Computed values

crystal  case  method  remark  result
wz-ZnO:Na,In with 16.7% Na and 16.7% In as percentages of all cation sites  stress-free, single Zn32Na8In8O48 special quasirandom structure, collective polarization reversal through the hexagonal-BN-like intermediate  HSE06 on r²SCAN+rVV10 geometries  not checked against measurements  ΔE_sw (switching barrier) 49.0 meV per formula unit
barium-doped ZrO2 in the polar Pca2_1 phase, Ba on 6.25% of cation sites with compensating V_O on 3.12% of O sites  (001) thin film, in-plane biaxial strain -2%, one Zr30Ba2O62 quasirandom supercell, homogeneous ferroelectric switching along the Pbcm path in which O²⁻ penetrates the cation planes  HSE06 on r²SCAN+rVV10 geometries  not checked against measurements  ΔE_sw (switching barrier) 120.2 meV per formula unit
gadolinium-doped HfO2 in the polar Pca2_1 phase, Gd on 12.5% of cation sites with compensating V_O on 3.12% of O sites  film orientation (111), biaxial strain 0%, one Hf28Gd4O62 SQS, switching path: uniform, via tetragonal  HSE06 on r²SCAN+rVV10 geometries  not checked against measurements; the tetragonal structure is distorted  ΔE_sw (switching barrier) 42.7 meV per formula unit
Pca21 HfO2 with N replacing 1.56% of the anions and H replacing 1.56% of the anions  unstressed, Hf32O62NH simulation cell, polarization switching of 32 f.u. along the lowest unconstrained path identified  LDA  not checked against measurements  ΔE_sw (switching barrier) 54.2 meV per formula unit
B4 GaN with 4.17% P occupancy of the anion site  free of stress, Ga48P2N46 per cell, coherent 180° polarization switching through the hexagonal layered form  HSE06 on r²SCAN+rVV10 geometries  not checked against measurements  ΔE_sw (switching barrier) 509.4 meV per formula unit
germanium-doped Hf0.75Zr0.25O2 in the polar Pca2_1 phase, Ge on 6.25% of cation sites  fully relaxed, one Hf23Zr7Ge2O64 SQS, lowest unconstrained polarization switching pathway found for 32 f.u.  PBEsol  not checked against measurements  ΔE_sw (switching barrier) 30.6 meV per formula unit
polar orthorhombic (Pca21) Hf0.75Zr0.25O2 with Al on 6.25% of the cation sites and compensating vacancies on 1.56% of the O sites  stress-free, one quasi-random Hf23Zr7Al2O63 cell, uniform polarization reversal through the tetragonal structure  HSE06 on r²SCAN+rVV10 geometries  not checked against measurements; the tetragonal structure is distorted  ΔE_sw (switching barrier) 49.7 meV per formula unit
wurtzite Al0.75Sc0.25N with Hf on 4.17% of the cation sites and C on 4.17% of the anion sites  stress-free, one quasi-random Al34Sc12Hf2C2N46 cell, lowest unconstrained path found for polarization reversal in 48 formula units  LDA  not checked against measurements  ΔE_sw (switching barrier) 59.0 meV per formula unit
polar Pca2₁ phase of ZrO2 with 6.25 cat.% La and 3.12 cat.% W  fully relaxed, one Zr29La2WO64 SQS, lowest unconstrained polarization switching pathway found for 32 f.u.  HSE06 on r²SCAN+rVV10 geometries  not checked against measurements  ΔE_sw (switching barrier) 8.7 meV per formula unit
layer-ordered wurtzite AlN with dopants filling adjoining basal planes in succession (Mg on 25% and Zr on 25% of all cation sites)  unstressed, Al24Mg12Zr12N48 simulation cell, polarization switching of 48 f.u. along the lowest unconstrained path identified  r²SCAN  not checked against measurements; its saddle is one of uniform reversal  ΔE_sw (switching barrier) 55.0 meV per formula unit
polar Pca2₁ phase of ZrO2 with 12.5 cat.% La and 6.25 cat.% W  stress-free, single Zr26La4W2O64 special quasirandom structure, collective polarization reversal through the Pbcm intermediate with oxygen crossing the cation planes  r²SCAN+rVV10  not checked against measurements  ΔE_sw (switching barrier) 141.7 meV per formula unit; E_reversed − E_initial (dopants fixed in place) -3.7 meV per formula unit; switched charge density along c divided by two (P_s) 73.8 μC/cm2
strontium-doped Hf0.5Zr0.5O2 in the polar Pca2_1 phase, Sr on 3.12% of cation sites with compensating V_O on 1.56% of O sites  (111)-oriented film at -2% epitaxial strain, biaxial, one Zr16Hf15SrO63 special quasirandom structure, uniform switching in which polar layers become spacers and vice versa  r²SCAN+rVV10  not checked against measurements  ΔE_sw (switching barrier) 48.3 meV per formula unit; E_reversed − E_initial (dopants fixed in place) 31.7 meV per formula unit; switched charge density along c divided by two (P_s) 51.5 μC/cm2; spontaneous polarization along the film normal 30.7 μC/cm2
titanium-doped HfO2 in the polar Pca2_1 phase, Ti on 12.5% of cation sites  (111) film, 0% biaxial strain, one Hf28Ti4O64 SQS, lowest-barrier unconstrained switching path found, 32 f.u.  r²SCAN  not checked against measurements; the saddle is unconfirmed  ΔE_sw (switching barrier) 26.0 meV per formula unit
barium-doped Hf0.5Zr0.5O2 in the polar Pca2_1 phase, Ba on 3.12% of cation sites with compensating V_O on 1.56% of O sites  film orientation (001), biaxial strain 0%, one Zr16Hf15BaO63 SQS, switching path: uniform, via tetragonal  LDA  not checked against measurements; the tetragonal structure is no minimum here, so the path may pass by others  ΔE_sw (switching barrier) 64.1 meV per formula unit; E_reversed − E_initial (dopants fixed in place) 46.8 meV per formula unit; switched charge density along c divided by two (P_s) 49.5 μC/cm2
polar orthorhombic (Pca21) Hf0.5Zr0.5O2 with Er on 6.25% of the cation sites and compensating vacancies on 1.56% of the O sites  (001) film at +2% biaxial strain, one quasi-random Hf15Zr15Er2O63 cell, lowest unconstrained path found for polarization reversal in 32 formula units  PBEsol  not checked against measurements; the path passes a structure below both polar states; may be too low; its saddle is one of uniform reversal  ΔE_sw (switching barrier) 10.3 meV per formula unit
polar Pca2₁ phase of ZrO2 with 3.12 cat.% Ba and 6.25 cat.% Ta  stress-free, one SQS (Zr29Ta2BaO64), homogeneous switching, polar layers become spacers and spacers become polar  LDA  not checked against measurements  ΔE_sw (switching barrier) 38.1 meV per formula unit; E_reversed − E_initial (dopants fixed in place) 0.7 meV per formula unit; switched charge density along c divided by two (P_s) 56.4 μC/cm2
tin-doped Hf0.5Zr0.5O2 in the polar Pca2_1 phase, Sn on 6.25% of cation sites  film orientation (111), biaxial strain 0%, one Hf15Zr15Sn2O64 SQS, switching path: uniform, via tetragonal  HSE06 on r²SCAN+rVV10 geometries  not checked against measurements  ΔE_sw (switching barrier) 53.8 meV per formula unit
polar Pca2₁ phase of HfO2 with 6.25 cat.% Si and 6.25 cat.% Sn  stress-free, single Hf28Si2Sn2O64 special quasirandom structure, collective polarization reversal through the Pbcm intermediate with oxygen crossing the cation planes  LDA  not checked against measurements; the polar phase is strongly distorted  ΔE_sw (switching barrier) 169.8 meV per formula unit; E_reversed − E_initial (dopants fixed in place) -1.5 meV per formula unit; switched charge density along c divided by two (P_s) 84.8 μC/cm2
La- and H-doped o-HfO2 (Pca2₁), La on 6.25% of cation sites and H on 3.12% of anion sites  stress-free, one Hf30La2O62H2 SQS, homogeneous ferroelectric reversal along the tetragonal-mediated path  LDA  not checked against measurements; the tetragonal structure is distorted  ΔE_sw (switching barrier) 79.9 meV per formula unit; E_reversed − E_initial (dopants fixed in place) 39.3 meV per formula unit; switched charge density along c divided by two (P_s) 50.9 μC/cm2
ZrO2 in the polar orthorhombic Pca2_1 structure with La replacing 6.25% and Sc replacing 6.25% of the cations, charge-balanced by vacancies on 3.12% of the O sites  stress-free, one SQS (Zr28La2Sc2O62), homogeneous switching, polar layers become spacers and spacers become polar  HSE06 on r²SCAN+rVV10 geometries  not checked against measurements; a more distorted form of the stress-free polar phase is lower; includes an atom's hop to another site  ΔE_sw (switching barrier) 26.6 meV per formula unit
scandium-doped Hf0.5Zr0.5O2 in the polar Pca2_1 phase, Sc on 12.5% of cation sites with compensating V_O on 3.12% of O sites  (001) film, -2% biaxial strain, one Hf14Zr14Sc4O62 SQS, lowest-barrier unconstrained switching path found, 32 f.u.  LDA  not checked against measurements; the polar phase is strongly distorted  ΔE_sw (switching barrier) 16.1 meV per formula unit
polar orthorhombic (Pca21) HfO2 with Al on 12.5% of the cation sites and compensating vacancies on 3.12% of the O sites  (111) film at 0% biaxial strain, one quasi-random Hf28Al4O62 cell, uniform polarization reversal with oxygen crossing the cation planes, through Pbcm  r²SCAN+rVV10  not checked against measurements; a more distorted form of the stress-free polar phase is lower  ΔE_sw (switching barrier) 180.2 meV per formula unit; E_reversed − E_initial (dopants fixed in place) 18.2 meV per formula unit; switched charge density along c divided by two (P_s) 84.2 μC/cm2; spontaneous polarization along the film normal 49.0 μC/cm2
lanthanum-doped ZrO2 in the polar Pca2_1 phase, La on 6.25% of cation sites with compensating V_O on 1.56% of O sites  (001) thin film, in-plane biaxial strain -2%, one Zr30La2O63 quasirandom supercell, homogeneous ferroelectric switching along the Pbcm path in which O²⁻ penetrates the cation planes  HSE06 on r²SCAN+rVV10 geometries  not checked against measurements  ΔE_sw (switching barrier) 138.8 meV per formula unit
polar orthorhombic (Pca21) HfO2 with Sc on 3.12% of the cation sites and H on 1.56% of the anion sites  stress-free, one quasi-random Hf31ScO63H cell, uniform polarization reversal through the tetragonal structure  PBEsol  not checked against measurements  ΔE_sw (switching barrier) 76.6 meV per formula unit; E_reversed − E_initial (dopants fixed in place) 2.8 meV per formula unit; switched charge density along c divided by two (P_s) 53.2 μC/cm2